DFT results

crystal & space group & theory & remark & shortest distance from Hf to another atom [Å] \\
\hline
monoclinic HfO2 & P2_1/c & DFT (PBE) & doubtful & 2.045 \\